Relaxed structures from a DFT study of interstitial H near the interface of amorphous La2O3 on amorphous SiO2

They can include metastable forms and reference structures, such as a clean host or a free molecule. Learned potentials proposed many of the starting structures, and made any amorphous part.

A periodic cell (HLa72O248Si70, net moment 1 μB), relaxed in HSE06:
391
Lattice="11 11 0 -11 11 0 0 0 26.0342" pbc="T T T"
Si 1.352 3.873 0.067
La -6.111 10.433 0.105
La 4.889 10.429 0.104
Si 1.345 14.88 0.069
O -5.332 8.102 0.274
O 5.676 8.099 0.265
O 0.966 8.166 0.326
O 0.965 19.172 0.327
La -9.679 11.865 0.476
La 1.322 11.87 0.475
O -3.599 10.803 0.601
O 7.398 10.803 0.601
La -2.299 3 0.779
O -1.036 11.406 0.844
O 9.962 11.405 0.843
La -2.3 14.004 0.78
O 0.096 3.245 0.866
O 2.709 3.342 0.853
La -0.684 6.446 0.902
O 0.092 14.253 0.874
O 2.703 14.342 0.851
La -0.685 17.452 0.907
O -7.998 10.473 1.112
O 3.002 10.476 1.109
La 2.799 6.989 1.387
La 2.799 17.999 1.392
O -4.9 14.286 1.551
O 6.09 14.286 1.555
O -2.21 4.947 2.198
O -2.21 15.953 2.203
O -1.516 8.206 2.535
La -3.75 8.985 2.498
La 7.247 8.985 2.499
O -5.63 10.573 2.46
O 5.368 10.569 2.459
O -1.515 19.217 2.541
O 0.903 6.113 2.581
O 0.904 17.121 2.586
La -4.527 5.322 2.806
La -4.526 16.321 2.807
O 4.104 5.694 2.926
O -9.71 11.932 2.943
O 1.292 11.936 2.942
O -2.407 13.047 2.855
O 8.588 13.044 2.854
O 4.104 16.698 2.928
La 2.724 3.813 3.341
La -0.939 11.063 3.301
La 10.058 11.058 3.301
La 2.723 14.817 3.34
O -8.23 8.28 3.377
O 2.766 8.274 3.372
La -4.659 12.541 3.416
La 6.336 12.54 3.415
La -7.895 10.589 3.481
La 3.099 10.582 3.479
O -4.628 7.489 4.033
O 6.371 7.488 4.033
O -6.909 13.236 4.111
O 4.089 13.243 4.116
La -1.402 3.884 4.226
La 0.161 7.547 4.199
La -1.402 14.885 4.228
La 0.158 18.549 4.207
O -3.062 10.229 4.364
O 7.933 10.229 4.365
O -4.028 4.102 4.573
O -4.029 15.097 4.572
O 0.377 9.805 4.826
O 0.367 20.807 4.836
O 0.982 3.647 4.872
La -7.006 7.109 4.949
La 3.993 7.106 4.947
O 0.983 14.651 4.872
O -0.899 1.634 5.053
O -0.894 12.635 5.056
O 3.554 4.895 5.605
O -1.001 5.774 5.631
O 3.553 15.898 5.608
O -1.002 16.776 5.633
O -4.631 12.455 5.726
O 6.366 12.456 5.725
La 1.225 1.52 5.785
La 1.231 12.524 5.784
O -8.012 10.733 5.988
O 2.99 10.734 5.985
O 1.78 7.324 6.055
La -3.663 8.541 6.089
La 7.335 8.541 6.09
O 1.779 18.327 6.059
La -5.673 14.466 6.169
La 5.326 14.467 6.168
La -2.538 11.971 6.498
La 8.459 11.971 6.496
La 1.411 5.114 6.757
La 1.412 16.116 6.759
O -5.811 8.178 6.859
O 5.187 8.177 6.858
La 1.323 9.42 7.008
La 1.323 20.422 7.014
O -2.291 3.075 7.58
O -3.687 10.294 7.639
O 7.312 10.294 7.64
O -2.289 14.078 7.58
O 1.433 2.762 7.741
La -2.226 5.577 7.744
La -6.184 10.547 7.711
La 4.814 10.548 7.709
O -0.461 10.962 7.661
O 10.541 10.972 7.665
O 1.433 13.763 7.742
La -2.226 16.581 7.746
O -2.275 7.865 7.808
O -2.272 18.869 7.807
O -4.747 4.933 8.065
O -4.746 15.934 8.064
O -6.024 13.024 8.272
O 4.975 13.024 8.271
O -0.111 5.246 8.601
O -0.11 16.248 8.604
O -8.232 9.917 8.673
O 2.766 9.917 8.67
O 2.891 5.41 8.835
O 2.891 16.411 8.836
La -6.179 6.787 9.039
La 4.819 6.787 9.039
La -1.735 9.73 9.149
La 9.265 9.735 9.15
La -0.476 2.876 9.23
La -4.013 13.948 9.243
La -0.476 13.88 9.232
La 6.987 13.947 9.243
La -7.868 13.955 9.366
La 3.133 13.956 9.366
O -5.852 9.146 9.813
O 5.146 9.146 9.813
O -2.128 12.356 10.016
O 8.871 12.354 10.017
O -2.435 4.491 10.127
O -2.435 15.493 10.128
La 1.159 6.106 10.429
La 1.161 17.108 10.431
O 0.023 8.472 10.489
O 0.025 19.475 10.488
O 1.142 3.695 10.735
O 1.143 14.697 10.736
La -8.105 9.839 10.882
La 2.895 9.839 10.88
O -8.361 12.235 10.906
O 2.64 12.236 10.906
O -4.875 6.574 11.095
O 6.125 6.574 11.093
O 3.189 7.273 11.116
O 3.189 18.274 11.118
O -2.532 9.815 11.409
O 8.467 9.815 11.408
O -6.843 14.806 11.507
O 4.157 14.806 11.508
O -4.491 13.401 11.551
O 6.508 13.401 11.552
La -4.634 8.843 11.681
La 6.365 8.842 11.68
La -2.982 5.338 12.104
La -2.983 16.339 12.105
La -2.482 12.144 12.193
La 8.516 12.144 12.194
O -6.139 10.54 12.434
O 4.862 10.541 12.433
Si -5.627 14.172 12.393
Si 5.372 14.173 12.394
La 1.994 2.6 12.562
O -0.318 6.255 12.642
La -0.737 8.735 12.628
La 1.995 13.601 12.563
O -0.317 17.257 12.642
La -0.737 19.736 12.627
La 4.246 6.094 12.763
La 4.247 17.094 12.764
O 0.014 1.476 12.989
O -9.457 9.693 13.038
O 1.544 9.692 13.037
O 0.014 12.476 12.988
O -2.174 3.369 13.228
O 1.963 5.054 13.213
O -2.173 14.37 13.227
O -5.006 15.444 13.162
O 5.994 15.444 13.163
O 1.964 16.054 13.214
O -2.814 7.577 13.351
O -6.397 13.088 13.379
O 4.602 13.088 13.379
O -2.815 18.58 13.351
Si -6.266 11.485 13.709
Si 4.735 11.485 13.709
Si 0.582 5.618 13.83
Si 0.583 16.619 13.83
O -5.312 7.683 13.872
O 5.687 7.684 13.87
O -1.496 10.699 13.966
O 9.503 10.698 13.967
Si -0.406 0.79 14.406
Si -0.405 11.79 14.405
Si -8.963 10.194 14.475
Si 2.038 10.193 14.474
O -7.682 11.205 14.453
O 3.319 11.203 14.452
Si -3.866 7.734 14.583
Si 7.132 7.735 14.583
O -4.924 11.344 14.639
O 6.077 11.344 14.638
Si -1.546 3.49 14.699
O -0.242 4.478 14.655
Si -1.545 14.491 14.698
O -0.242 15.479 14.655
O 0.952 6.817 14.922
O 0.953 17.818 14.922
O -10.139 11.092 15.179
O 0.862 11.092 15.178
O -1.062 2.039 15.268
O -8.496 8.893 15.339
O 2.503 8.891 15.339
O -1.06 13.039 15.267
O 3.532 6.358 15.415
O -3.652 9.148 15.364
O 7.346 9.149 15.367
O 3.533 17.36 15.418
O -2.705 4.109 15.675
O -3.569 6.594 15.706
Si 2.231 7.361 15.739
O -2.704 15.109 15.674
O -3.571 17.594 15.703
Si 2.232 18.363 15.739
Si -4.293 10.517 15.893
Si 6.708 10.52 15.894
O -5.336 15.771 16.185
O 5.665 15.773 16.191
Si -3.735 5.143 16.369
Si -3.737 16.142 16.365
Si 4.252 5.425 16.593
Si 4.251 16.426 16.597
O -3.182 11.398 16.677
O 7.822 11.401 16.675
O -5.519 10.219 16.905
O 5.484 10.228 16.909
O 3.139 4.308 16.962
O 3.136 15.308 16.962
O 2.101 7.341 17.354
O 2.098 18.344 17.354
O 0.994 2.889 17.732
O 0.994 13.883 17.732
O 4.495 6.423 17.842
O 4.489 17.422 17.849
O -3.365 5.159 17.961
Si -2.696 12.15 18.017
Si 8.307 12.152 18.015
O -3.372 16.158 17.959
O -1.085 1.334 18.108
O -1.088 12.333 18.109
Si 2.402 3.537 18.178
O -3.407 13.594 18.176
O 7.596 13.596 18.177
Si 2.399 14.536 18.177
Si 3.347 7.434 18.4
Si -5.797 9.875 18.449
Si 3.342 18.434 18.404
O -7.075 8.913 18.534
O 3.926 8.914 18.529
Si 5.203 9.879 18.451
O -7.578 13.374 18.625
O 3.423 13.376 18.625
Si -0.22 2.543 18.753
Si -0.224 13.544 18.751
O -1.208 3.823 18.913
Si -2.828 3.941 18.884
O -1.21 14.827 18.901
Si -2.829 14.94 18.88
O -4.469 9.158 19.079
O 6.53 9.161 19.082
O -6.148 11.233 19.254
O 4.845 11.233 19.261
O -3.126 11.346 19.337
O 7.876 11.348 19.335
O 1.987 4.538 19.391
O 1.98 15.536 19.389
O 2.885 6.937 19.837
Si -7.215 12.309 19.781
Si 3.777 12.31 19.783
O 2.871 17.937 19.838
Si -3.383 9.925 20.014
Si 7.618 9.929 20.015
O 0.398 2.159 20.208
O -1.941 9.218 20.244
O 9.059 9.22 20.245
O 0.384 13.168 20.213
O -8.544 11.534 20.271
O 2.442 11.542 20.27
O -3.338 4.06 20.412
O -3.332 15.057 20.41
Si 2.525 5.536 20.539
Si 2.515 16.534 20.538
O -6.579 13.174 20.996
O 4.408 13.173 21.001
O 3.853 4.822 21.105
Si -9.87 12.003 21.087
Si 1.118 12.011 21.088
O 3.846 15.823 21.101
O 0.338 8.214 21.207
O 0.062 10.807 21.179
O 0.336 19.21 21.211
O 0.071 21.801 21.178
Si -0.732 9.417 21.327
Si -0.73 20.416 21.328
O -4.147 10.167 21.407
O 6.854 10.175 21.407
O 1.506 5.95 21.736
O 1.495 16.942 21.738
Si -6.582 14.531 21.868
Si 4.406 14.532 21.868
Si -3.533 3.831 21.993
Si -3.521 14.824 21.991
O 2.871 8.118 22.235
O 2.87 19.104 22.238
Si 1.353 7.501 22.25
Si 1.349 18.493 22.254
O -5.099 14.87 22.352
O 5.889 14.867 22.352
H -0.288 3.886 22.527
O -9.331 12.534 22.521
O 1.653 12.545 22.522
O -2.969 13.377 22.505
O 8.024 13.387 22.51
O -2.867 5.033 22.82
O -1.442 9.416 22.765
O -2.837 16.015 22.819
O -1.441 20.421 22.765
Si -4.683 10.101 22.894
Si 6.316 10.108 22.893
O -6.235 9.698 23.072
O 4.764 9.706 23.073
O -7.461 14.307 23.208
O 3.524 14.318 23.208
Si -7.123 8.389 23.449
Si 3.877 8.396 23.447
O -4.604 11.554 23.594
O 6.392 11.56 23.595
O -3.823 9.029 23.736
O 7.176 9.035 23.734
O -6.1 7.206 23.822
O 4.898 7.21 23.814
O 0.846 7.784 23.753
Si -8.516 13.171 23.778
Si 2.469 13.182 23.778
O 0.843 18.781 23.756
Si -2.243 8.713 23.949
Si -3.44 12.665 23.897
Si 7.555 12.67 23.901
Si -2.244 19.716 23.947
O -1.996 7.14 24.03
O -2.001 18.142 24.021
Si -2.698 5.693 24.285
Si -2.692 16.691 24.28
O -2.204 11.879 24.61
O 8.791 11.882 24.611
O 1.386 2.969 24.682
O 1.37 13.98 24.681
O -7.949 8.705 24.82
O 3.052 8.708 24.819
O -10.042 10.341 24.773
O 0.956 10.341 24.777
O -7.616 12.316 24.809
O 3.369 12.326 24.807
O -4.027 13.719 24.933
O 6.967 13.722 24.939
O -4.132 5.993 25.009
Si 1.349 8.83 24.956
O -4.136 16.983 24.988
Si 1.348 19.83 24.955
O -1.806 4.904 25.322
Si -5.491 6.839 25.306
Si 5.511 6.837 25.296
O -1.805 15.913 25.33
O -1.822 9.323 25.378
O 9.177 9.323 25.378
La -6.143 14.492 25.742
La 4.849 14.492 25.744
O 1.352 5.447 25.935
Si -2.169 10.835 25.902
Si 8.827 10.835 25.902
O 1.35 16.453 25.942
O 4.536 5.769 26.003
O 4.534 16.769 26.01

A periodic cell (HLa72O248Si70, charge -1), relaxed in HSE06:
391
Lattice="11 11 0 -11 11 0 0 0 26.0342" pbc="T T T"
Si 1.377 3.88 0.017
La -6.163 10.456 0.082
La 4.889 10.48 0.106
Si 1.369 14.933 0.054
O -5.347 8.121 0.284
O 5.687 8.148 0.297
O 0.947 19.165 0.318
O 0.969 8.266 0.364
La -9.683 11.847 0.455
La 1.33 11.969 0.543
O -3.619 10.853 0.593
O 7.401 10.851 0.599
La -2.261 3.04 0.78
O 0.12 3.197 0.771
O 2.722 3.361 0.841
O -1.067 11.507 0.833
La -2.328 14.022 0.764
O 0.089 14.325 0.834
La -0.668 6.512 0.876
O 9.971 11.399 0.876
O 2.705 14.386 0.868
La -0.685 17.442 0.897
O -8.04 10.393 1.123
O 3.027 10.578 1.154
La 2.794 7.073 1.396
La 2.801 18.03 1.383
O -4.922 14.347 1.546
O 6.111 14.315 1.552
O -2.17 4.978 2.209
O -2.215 15.961 2.197
O -1.547 8.267 2.53
La -3.782 9.04 2.484
La 7.265 9.017 2.495
O -5.663 10.627 2.453
O 5.404 10.603 2.483
O -1.515 19.186 2.536
O 0.905 6.194 2.576
O 0.915 17.12 2.58
La -4.515 5.372 2.775
La -4.528 16.371 2.801
O 4.1 5.746 2.928
O -9.692 11.969 2.944
O -2.445 13.073 2.852
O 8.62 13.084 2.871
O 4.118 16.723 2.931
O 1.28 11.966 3.014
La 2.716 3.88 3.309
La -0.969 11.075 3.291
La 10.083 11.093 3.317
O -8.246 8.271 3.391
O 2.803 8.35 3.379
La -4.701 12.599 3.397
La 6.363 12.587 3.397
La 2.735 14.851 3.354
La -7.917 10.572 3.475
La 3.158 10.647 3.499
O -4.636 7.527 4.02
O 6.369 7.531 4.031
O 4.099 13.245 4.109
La 0.102 7.566 4.214
O -6.957 13.303 4.151
La -1.413 14.909 4.218
La 0.175 18.558 4.191
La -1.434 3.908 4.261
O 7.981 10.236 4.382
O -3.086 10.257 4.37
O -4.041 4.161 4.55
O -4.05 15.148 4.571
O 0.976 3.72 4.848
O 0.429 20.824 4.795
La 3.983 7.153 4.949
O 0.273 9.808 4.87
O 0.975 14.676 4.864
La -7.001 7.115 4.954
O -0.918 12.66 5.036
O -0.85 1.655 5.077
O 3.547 4.948 5.619
O -1.044 5.82 5.644
O 3.553 15.905 5.602
O -1.008 16.789 5.634
La 1.305 1.586 5.717
O -4.643 12.499 5.705
O 6.435 12.521 5.694
La 1.207 12.532 5.755
O 1.752 7.353 6.047
O 2.962 10.742 6.006
O -7.985 10.755 5.987
La -3.655 8.547 6.079
La 7.333 8.546 6.084
O 1.78 18.338 6.069
La -5.69 14.503 6.168
La 5.341 14.484 6.162
La -2.562 11.981 6.464
La 8.491 11.965 6.503
La 1.417 5.149 6.762
La 1.406 16.124 6.757
O -5.798 8.179 6.858
O 5.183 8.193 6.866
La 1.296 9.44 7.02
La 1.33 20.453 6.997
O -2.281 3.098 7.565
O -3.691 10.309 7.628
O 7.297 10.302 7.628
O -2.297 14.071 7.577
O 1.444 2.771 7.716
La 4.804 10.52 7.748
La -6.183 10.553 7.706
O 10.515 10.901 7.666
O -0.456 11.042 7.691
O 1.445 13.768 7.722
La -2.231 16.566 7.75
La -2.23 5.605 7.77
O -2.263 7.895 7.817
O -2.323 18.845 7.825
O -4.741 4.94 8.064
O -4.755 15.932 8.072
O -6.026 13.021 8.268
O 4.988 13.023 8.259
O -0.105 5.26 8.61
O -0.113 16.229 8.601
O -8.23 9.931 8.674
O 2.76 9.856 8.684
O 2.895 5.409 8.841
O 2.892 16.398 8.834
La -6.185 6.784 9.04
La 4.825 6.786 9.051
La -0.47 2.891 9.212
La 9.245 9.697 9.151
La -1.736 9.77 9.15
La -0.468 13.836 9.196
La -4.013 13.938 9.242
La 6.994 13.94 9.233
La -7.867 13.946 9.364
La 3.135 13.945 9.351
O -5.852 9.14 9.816
O 5.152 9.155 9.822
O -2.13 12.341 10.018
O 8.883 12.362 9.993
O -2.434 4.49 10.124
O -2.45 15.487 10.126
La 1.178 6.097 10.447
La 1.157 17.08 10.43
O 0.049 8.496 10.495
O -0.006 19.432 10.482
O 1.148 3.679 10.724
O 1.138 14.664 10.718
La -8.082 9.838 10.882
La 2.865 9.81 10.897
O -8.344 12.229 10.912
O 2.639 12.209 10.887
O -4.873 6.56 11.089
O 6.13 6.579 11.096
O 3.202 7.266 11.125
O 3.196 18.255 11.105
O -2.535 9.807 11.399
O 8.461 9.821 11.407
O -4.497 13.376 11.544
O 6.515 13.366 11.543
O -6.842 14.792 11.507
O 4.168 14.778 11.492
La -4.626 8.828 11.682
La 6.361 8.845 11.699
La -2.973 5.325 12.109
La -2.979 16.336 12.102
La -2.488 12.139 12.197
La 8.546 12.137 12.174
O -6.117 10.532 12.435
Si 5.379 14.141 12.382
Si -5.626 14.155 12.388
O 4.835 10.505 12.486
La 1.995 13.571 12.549
La 2.008 2.601 12.569
O -0.336 6.242 12.63
La -0.741 8.726 12.625
O -0.318 17.235 12.647
La -0.734 19.72 12.621
La 4.256 17.072 12.748
La 4.254 6.084 12.785
O 0.047 1.449 12.984
O -9.437 9.652 13.03
O 1.516 9.667 13.048
O 0.03 12.444 13.011
O -4.996 15.428 13.147
O 6.003 15.416 13.147
O -2.142 3.354 13.208
O 1.961 5.068 13.156
O -2.155 14.357 13.212
O 1.973 16.038 13.178
O -2.819 7.565 13.338
O -2.811 18.594 13.328
O -6.393 13.073 13.379
O 4.602 13.069 13.374
Si -6.254 11.471 13.716
Si 4.687 11.47 13.745
Si 0.59 5.619 13.809
Si 0.597 16.591 13.819
O -5.311 7.667 13.868
O 5.701 7.658 13.873
O 9.517 10.683 13.946
O -1.529 10.693 13.956
Si -0.386 0.762 14.397
O -7.672 11.172 14.447
O 3.233 11.24 14.436
Si -0.425 11.762 14.419
Si -8.947 10.153 14.47
Si 2.002 10.168 14.49
O -0.206 4.453 14.63
Si -3.864 7.721 14.578
Si 7.149 7.74 14.576
O -4.915 11.335 14.649
O -0.208 15.435 14.638
Si -1.514 3.471 14.681
Si -1.534 14.476 14.687
O 5.96 11.323 14.751
O 0.965 6.822 14.883
O 0.976 17.777 14.919
O -10.131 11.043 15.171
O 0.805 11.025 15.21
O -1.045 2.015 15.25
O -8.474 8.848 15.328
O 2.518 8.879 15.338
O 7.337 9.163 15.341
O -1.076 13.02 15.27
O 3.531 6.342 15.415
O -3.637 9.137 15.351
O 3.554 17.304 15.412
O -2.675 4.097 15.645
O -2.684 15.12 15.647
O -3.563 6.577 15.693
Si 2.237 7.345 15.746
O -3.498 17.614 15.688
Si 2.258 18.317 15.734
Si -4.275 10.504 15.898
Si 6.629 10.463 15.961
O -5.294 15.821 16.148
O 5.7 15.729 16.171
Si -3.707 16.164 16.345
Si -3.706 5.119 16.353
O 3.231 4.04 16.629
Si 4.222 5.319 16.553
Si 4.276 16.356 16.58
O -3.167 11.386 16.685
O 7.731 11.367 16.729
O -5.493 10.18 16.907
O 3.178 15.218 16.931
O 5.435 10.035 16.965
O 2.041 7.305 17.339
O 2.125 18.291 17.347
O 1.051 2.762 17.638
O 1.039 13.804 17.718
O 4.503 17.331 17.848
O -3.321 5.135 17.938
O 4.326 6.199 17.9
O -3.324 16.177 17.93
Si 2.534 3.371 17.96
Si -2.689 12.145 18.029
Si 8.294 12.117 18.043
O -1.093 1.275 18.083
O -1.078 12.305 18.142
O -3.369 13.606 18.163
O 7.612 13.576 18.213
Si 2.444 14.46 18.161
Si -5.752 9.806 18.448
O -7.525 13.102 18.363
Si 3.372 18.364 18.396
Si 3.193 7.216 18.506
O -7.021 8.828 18.508
Si 5.147 9.684 18.515
O 3.463 13.299 18.62
Si -0.159 2.479 18.67
O 3.936 8.652 18.659
Si -0.195 13.528 18.739
O -1.136 3.778 18.787
O -1.152 14.835 18.817
Si -2.772 14.959 18.841
Si -2.744 3.925 18.854
O 2.446 4.477 19.056
O -4.41 9.103 19.064
O 6.539 9.077 19.133
O -6.104 11.119 19.303
O 4.771 11.071 19.277
O -3.161 11.352 19.341
O 7.863 11.313 19.362
O 2.022 15.488 19.351
Si -7.195 12.241 19.678
Si 3.776 12.221 19.785
O 2.897 17.884 19.834
O 2.527 6.793 19.876
Si -3.371 9.918 20.013
Si 7.609 9.891 20.039
O 0.422 2.102 20.146
O -1.913 9.256 20.235
O -8.521 11.489 20.233
O 0.402 13.21 20.221
O 9.059 9.199 20.274
O 2.407 11.527 20.284
O -3.179 4.097 20.402
O -3.217 15.107 20.378
H 0.703 4.746 20.473
Si 2.538 16.476 20.522
Si 2.056 5.324 20.557
O -6.585 13.191 20.834
Si -9.835 11.975 21.049
O 4.44 13.091 20.987
Si 1.112 12.046 21.112
O 3.862 15.751 21.079
O 0.365 8.312 21.234
O 0.007 10.897 21.242
O 0.331 19.17 21.212
O 0.106 21.768 21.176
O 3.4 4.653 21.274
Si -0.729 9.468 21.345
Si -0.714 20.398 21.337
O -4.147 10.124 21.407
O 6.836 10.159 21.423
O 1.515 16.897 21.718
Si -6.676 14.5 21.783
Si 4.468 14.468 21.83
Si -3.591 14.891 21.925
Si -3.442 3.868 21.97
O 1.554 6.083 22.051
O -5.184 15.019 22.096
O 5.964 14.827 22.248
Si 1.355 18.449 22.242
O 2.874 19.067 22.23
Si 1.388 7.623 22.306
O 2.867 8.362 22.261
O -9.296 12.507 22.491
O 1.691 12.581 22.532
O -3.09 13.434 22.475
O 8.152 13.457 22.533
O -2.864 5.098 22.826
O -1.493 9.458 22.759
O -2.923 16.053 22.817
O -1.418 20.42 22.781
Si -4.694 10.098 22.891
Si 6.341 10.176 22.922
O -6.246 9.687 23.065
O 4.789 9.838 23.191
O 3.626 14.281 23.203
O -7.227 14.036 23.253
Si -7.129 8.376 23.442
Si 3.866 8.525 23.483
O -4.636 11.561 23.574
O 6.47 11.649 23.562
O 0.847 18.739 23.745
O -6.098 7.203 23.829
O 4.88 7.324 23.835
O 0.829 8.008 23.788
O -3.839 9.05 23.773
O 7.189 9.1 23.771
Si -8.462 13.085 23.767
Si 2.518 13.2 23.788
Si -3.508 12.71 23.871
Si 7.632 12.741 23.902
Si -2.248 8.759 23.967
O -2.036 18.162 24.041
Si -2.241 19.742 23.964
O -1.991 7.188 24.095
Si -2.687 5.731 24.299
Si -2.748 16.715 24.276
O 1.494 3.009 24.62
O 8.839 11.936 24.646
O -2.253 11.957 24.598
O 1.434 14.044 24.666
O -7.963 8.694 24.807
O -10.076 10.314 24.755
O 3.402 12.363 24.848
O 3.063 8.821 24.882
O 0.978 10.49 24.869
O -7.699 12.171 24.864
O -4.101 13.757 24.912
O 7.018 13.79 24.931
Si 1.332 19.808 24.938
O -4.124 6.012 25.032
Si 1.354 8.968 25.005
O -4.188 17.014 24.994
O -1.791 4.938 25.331
Si -5.488 6.854 25.317
Si 5.485 6.91 25.303
O -1.86 15.926 25.318
O 9.181 9.35 25.395
O -1.811 9.405 25.376
La 4.875 14.509 25.739
La -6.168 14.584 25.718
Si -2.19 10.91 25.89
Si 8.838 10.863 25.916
O 1.379 16.504 25.921
O 1.342 5.462 25.957
O 4.493 5.851 26.004
O 4.544 16.779 26.025
